| compound | space group | case | method | remark | result |
|---|---|---|---|---|---|
| bixbyite indium(III) oxide | Ia-3 | nitrogen incorporated on the oxygen sublattice, charge +3, spin 1, about C1 symmetry, nucleus: In with 5 O at 2.06 to 2.37 Å and 1 N at 2.32 Å, 2.32 Å from the atom with the most spin | PBEsol on HSE06 geometries | - | e²Qq/h of ¹¹⁵In 468 MHz; local spin population from Voronoi analysis 0.020 electrons |
| gas-phase electron-impact dissociative ionization e + CuCl(OH) → Cu(OH)⁺ + Cl + 2e | - | - | PBE0-D3(BJ)//ωB97X-D3(BJ) | not checked against measurements | reaction threshold energy from thermochemistry at 0 K 12.43 eV |